Simulation summary

When the (Zn_Al + Si_Al) complex in wurtzite aluminum nitride in P63mc, hexagonal (charge +1, spin 1/2, about C1 symmetry, nucleus: Al with 4 N at 1.86 to 1.92 Å, 1.9 Å from the atom with the most spin) is calculated with PBEsol on HSE06 geometries (remark: the isotropic part lacks core polarization), the a_iso(²⁷Al) is -16.3 MHz and the ²⁷Al dipolar hyperfine coupling b (A∥ = a_iso + 2b) is 0.77 MHz.

When Tc_Al in corundum (alumina) (charge 0, spin 1, about C1 symmetry, nucleus: Al with 6 O at 1.83 to 1.98 Å, 3.27 Å from the atom with the most spin) is calculated with PBEsol on HSE06 geometries (remark: the isotropic part lacks core polarization), the a_iso(²⁷Al) is 9.36 MHz and the ²⁷Al dipolar hyperfine coupling b (A∥ = a_iso + 2b) is 0.92 MHz.